Calculated properties

DFT-PBE run on NbWSi4 in C2/m finished: E_f = -0.41 eV/atom
r2SCAN+rVV10 run on Hf2Ta3C5(110) slab in I4/mmm, 6.8 Å film finished: calculated band gap = 0.00 eV
DFT-PBEsol run on NdLaTe6, neutral Te vacancy (next to 2 Nd and 4 Te) in a sheet, 32-atom cell (remark: doubtful) finished: E_vac − E_F = 5.10 eV
DFT-PBEsol run on argentic oxide (AgO) in P42/mmc, under -0.8% of biaxial strain in the (001) plane (remark: doubtful: the average over energy may be far from the value at the Fermi level itself, and can even change the other way) finished: DOS within ~0.4 eV of E_F = 0.489 states/eV per atom
DFT-PBE run on PbFCl-type zirconium oxide sulfide(100) slab, 19.9 Å film finished: average nearest-neighbor distance ⟨d_NN⟩ = 2.342 Å, slab thickness between the outermost nuclei = 19.45 Å, shortest interatomic distance = 2.018 Å
DFT-r2SCAN run on TaNb2N3 in Pmn21, S substituting for N (next to 5 Nb and 1 Ta), 16.7% S finished: cell length a = 3.006 Å, b lattice parameter = 8.861 Å, c-axis lattice parameter = 5.230 Å, average distance from the dopant site to its 6 nearest neighbors = 2.382 Å, relative variation of the volume per atom = 7.042 %
DFT-PBEsol run on LiSb in P4/mmm, neutral Sb vacancy, 32-atom cell (remark: doubtful) finished: DOS within ~0.4 eV of E_F = 0.297 states/eV per atom
DFT-PBE run on inverse spinel dimagnesium titanate in Imma finished: cell length a = 5.986 Å, b lattice parameter = 6.018 Å, c-axis lattice parameter = 8.541 Å